DFT results

At the DFT (r2SCAN) level, monoclinic Si4TaTi (space group P21/m, monoclinic) shows an average distance between Ta and its 10 nearest neighbours of 2.697 angstrom. According to DFT-PBEsol, orthorhombic Si8TaTiZr2 (space group C222, orthorhombic) has an average distance between Ta and its 10 nearest neighbours of 2.755 angstrom. At the DFT-PBEsol level, orthorhombic Ge4HfSi4TaTi2 (space group C222, orthorhombic) shows an average distance between Ta and its 10 nearest neighbours of 2.735 angstrom.